{"formula": "InAlP2", "sg": "Pmn21", "case": "bands: hse06, direction: fastest, kelvin: 300, field: 100, length: 50", "xc": "ensemble Monte Carlo (on r2SCAN's valleys corrected by HSE06)", "maximum drift velocity of electrons [10⁷ cm/s]": 1.02, "field at which electrons reach 90% of their maximum velocity [kV/cm]": 75, "fall of the electrons' velocity between the field of its maximum and twice that field [%]": 12, "drift velocity of electrons at 100 kV/cm [10⁷ cm/s]": 1.00, "mean energy of electrons at 100 kV/cm [eV]": 0.124, "mean velocity of electrons over their first 50 nm at 100 kV/cm [10⁷ cm/s]": 1.02}
{"formula": "AgCdSbSe4", "sg": "#82", "case": "bands: hse06, direction: fastest, kelvin: 300, field: 100, length: 50", "xc": "ensemble Monte Carlo (on r2SCAN's valleys corrected by HSE06)", "maximum drift velocity of electrons [10⁷ cm/s]": 1.08, "field at which electrons reach 90% of their maximum velocity [kV/cm]": 11, "field at the electrons' peak velocity [kV/cm]": 15, "fall of the electrons' velocity between the field of its maximum and twice that field [%]": 27, "drift velocity of electrons at 100 kV/cm [10⁷ cm/s]": 0.44, "mean energy of electrons at 100 kV/cm [eV]": 0.453}
{"formula": "Cd3Ga2As2Se2S", "sg": "#44", "case": "bands: hse06, direction: fastest, kelvin: 300, field: 100, length: 50", "xc": "ensemble Monte Carlo (on r2SCAN's valleys corrected by HSE06)", "maximum drift velocity of electrons [10⁷ cm/s]": 2.25, "field at which electrons reach 90% of their maximum velocity [kV/cm]": 10, "field at the electrons' peak velocity [kV/cm]": 14, "fall of the electrons' velocity between the field of its maximum and twice that field [%]": 33, "mean velocity of electrons over their first 50 nm at 100 kV/cm [10⁷ cm/s]": 4.90, "electron mobility along the field by Monte Carlo [cm²/(V s)]": 2500}
{"formula": "CsSi3As3", "sg": "#31", "case": "bands: hse06, direction: fastest, kelvin: 300, field: 100, length: 50, alpha: 0.89", "xc": "ensemble Monte Carlo (on r2SCAN's valleys corrected by HSE06, with an input set by hand)", "remark": "with an input chosen by hand, with couplings borrowed from higher states", "maximum drift velocity of electrons [10⁷ cm/s]": 1.13, "field at which electrons reach 90% of their maximum velocity [kV/cm]": 39, "mean velocity of electrons over their first 50 nm at 100 kV/cm [10⁷ cm/s]": 1.55, "electron mobility along the field by Monte Carlo [cm²/(V s)]": 430}
{"formula": "CuGaS2", "sg": "Pna21", "case": "bands: hse06, direction: fastest, kelvin: 300, field: 100, length: 50, alpha: 1.21", "xc": "ensemble Monte Carlo (on r2SCAN's valleys corrected by HSE06, with an input set by hand)", "remark": "with an input chosen by hand", "maximum drift velocity of electrons [10⁷ cm/s]": 1.70, "field at which electrons reach 90% of their maximum velocity [kV/cm]": 27, "field at the electrons' peak velocity [kV/cm]": 39, "fall of the electrons' velocity between the field of its maximum and twice that field [%]": 32, "drift velocity of electrons at 100 kV/cm [10⁷ cm/s]": 0.94, "mean energy of electrons at 100 kV/cm [eV]": 0.543}
{"formula": "BeAl2Se4", "sg": "#121", "case": "bands: r2scan, direction: fastest, kelvin: 300, field: 100, length: 50", "xc": "Monte Carlo on r2SCAN's valleys", "maximum drift velocity of electrons [10⁷ cm/s]": 1.30, "field at which electrons reach 90% of their maximum velocity [kV/cm]": 98, "fall of the electrons' velocity between the field of its maximum and twice that field [%]": 13, "drift velocity of electrons at 100 kV/cm [10⁷ cm/s]": 1.18, "mean energy of electrons at 100 kV/cm [eV]": 0.097, "mean velocity of electrons over their first 50 nm at 100 kV/cm [10⁷ cm/s]": 1.16}
{"formula": "HgZnS2", "sg": "I-42d", "case": "bands: hse06, direction: fastest, kelvin: 300, field: 100, length: 50", "xc": "ensemble Monte Carlo (on r2SCAN's valleys corrected by HSE06)", "maximum drift velocity of electrons [10⁷ cm/s]": 1.87, "field at which electrons reach 90% of their maximum velocity [kV/cm]": 37, "field at the electrons' peak velocity [kV/cm]": 49, "fall of the electrons' velocity between the field of its maximum and twice that field [%]": 32, "drift velocity of electrons at 100 kV/cm [10⁷ cm/s]": 1.25, "mean energy of electrons at 100 kV/cm [eV]": 1.035}
{"formula": "CaMgTe2", "sg": "#166", "case": "bands: r2scan, direction: fastest, kelvin: 300, field: 100, length: 50", "xc": "Monte Carlo on r2SCAN's valleys", "maximum drift velocity of electrons [10⁷ cm/s]": 1.09, "field at which electrons reach 90% of their maximum velocity [kV/cm]": 100, "drift velocity of electrons at 100 kV/cm [10⁷ cm/s]": 0.98, "mean energy of electrons at 100 kV/cm [eV]": 0.099, "mean velocity of electrons over their first 50 nm at 100 kV/cm [10⁷ cm/s]": 0.96, "electron mobility along the field by Monte Carlo [cm²/(V s)]": 150}
{"formula": "MgZnS2", "sg": "P-4m2", "case": "bands: hse06, direction: fastest, kelvin: 300, field: 100, length: 50, alpha: 0.42", "xc": "ensemble Monte Carlo (on r2SCAN's valleys corrected by HSE06, with an input set by hand)", "remark": "with an input chosen by hand", "maximum drift velocity of electrons [10⁷ cm/s]": 1.82, "field at which electrons reach 90% of their maximum velocity [kV/cm]": 86, "field at the electrons' peak velocity [kV/cm]": 120, "fall of the electrons' velocity between the field of its maximum and twice that field [%]": 23, "drift velocity of electrons at 100 kV/cm [10⁷ cm/s]": 1.77, "mean energy of electrons at 100 kV/cm [eV]": 0.232}
{"formula": "CuHgZnAlTe4", "sg": "#82", "case": "bands: hse06, direction: fastest, kelvin: 300, field: 100, length: 50", "xc": "ensemble Monte Carlo (on r2SCAN's valleys corrected by HSE06)", "maximum drift velocity of electrons [10⁷ cm/s]": 1.26, "field at which electrons reach 90% of their maximum velocity [kV/cm]": 7.3, "field at the electrons' peak velocity [kV/cm]": 9.8, "fall of the electrons' velocity between the field of its maximum and twice that field [%]": 33, "drift velocity of electrons at 100 kV/cm [10⁷ cm/s]": 0.50, "mean energy of electrons at 100 kV/cm [eV]": 0.537}
{"formula": "ordered In0.25Al0.75P", "sg": "#31", "case": "bands: hse06, direction: fastest, kelvin: 300, field: 100, length: 50", "xc": "ensemble Monte Carlo (on r2SCAN's valleys corrected by HSE06)", "maximum drift velocity of electrons [10⁷ cm/s]": 1.06, "field at which electrons reach 90% of their maximum velocity [kV/cm]": 52, "fall of the electrons' velocity between the field of its maximum and twice that field [%]": 6, "drift velocity of electrons at 100 kV/cm [10⁷ cm/s]": 1.05, "mean energy of electrons at 100 kV/cm [eV]": 0.166, "mean velocity of electrons over their first 50 nm at 100 kV/cm [10⁷ cm/s]": 1.16}
{"formula": "ZnBeS2", "sg": "#115", "case": "bands: hse06, direction: fastest, kelvin: 300, field: 100, length: 50", "xc": "ensemble Monte Carlo (on r2SCAN's valleys corrected by HSE06)", "maximum drift velocity of electrons [10⁷ cm/s]": 1.57, "field at which electrons reach 90% of their maximum velocity [kV/cm]": 160, "fall of the electrons' velocity between the field of its maximum and twice that field [%]": 17, "drift velocity of electrons at 100 kV/cm [10⁷ cm/s]": 1.19, "mean energy of electrons at 100 kV/cm [eV]": 0.077, "mean velocity of electrons over their first 50 nm at 100 kV/cm [10⁷ cm/s]": 1.12}
{"formula": "Li2CaSe2", "sg": "#164", "case": "bands: hse06, direction: fastest, kelvin: 300, field: 100, length: 50", "xc": "ensemble Monte Carlo (on r2SCAN's valleys corrected by HSE06)", "remark": "still rising where the simulation ends", "maximum drift velocity of electrons [10⁷ cm/s]": 1.10}
{"formula": "zincblende cadmium telluride", "sg": "#216", "case": "bands: hse06, direction: fastest, kelvin: 300, field: 100, length: 50", "xc": "ensemble Monte Carlo (on r2SCAN's valleys corrected by HSE06)", "maximum drift velocity of electrons [10⁷ cm/s]": 1.48, "field at which electrons reach 90% of their maximum velocity [kV/cm]": 9.7, "field at the electrons' peak velocity [kV/cm]": 12, "fall of the electrons' velocity between the field of its maximum and twice that field [%]": 35, "drift velocity of electrons at 100 kV/cm [10⁷ cm/s]": 0.45, "mean energy of electrons at 100 kV/cm [eV]": 1.374}
{"formula": "MgInAlS4", "sg": "#74", "case": "bands: hse06, direction: fastest, kelvin: 300, field: 100, length: 50", "xc": "ensemble Monte Carlo (on r2SCAN's valleys corrected by HSE06)", "maximum drift velocity of electrons [10⁷ cm/s]": 1.52, "field at which electrons reach 90% of their maximum velocity [kV/cm]": 140, "field at the electrons' peak velocity [kV/cm]": 210, "fall of the electrons' velocity between the field of its maximum and twice that field [%]": 24, "drift velocity of electrons at 100 kV/cm [10⁷ cm/s]": 1.11, "mean energy of electrons at 100 kV/cm [eV]": 0.072}
{"formula": "Be4TeSe3", "sg": "I-42m", "case": "bands: hse06, direction: fastest, kelvin: 300, field: 100, length: 50", "xc": "ensemble Monte Carlo (on r2SCAN's valleys corrected by HSE06)", "maximum drift velocity of electrons [10⁷ cm/s]": 1.66, "field at which electrons reach 90% of their maximum velocity [kV/cm]": 98, "fall of the electrons' velocity between the field of its maximum and twice that field [%]": 12, "drift velocity of electrons at 100 kV/cm [10⁷ cm/s]": 1.50, "mean energy of electrons at 100 kV/cm [eV]": 0.104, "mean velocity of electrons over their first 50 nm at 100 kV/cm [10⁷ cm/s]": 1.44}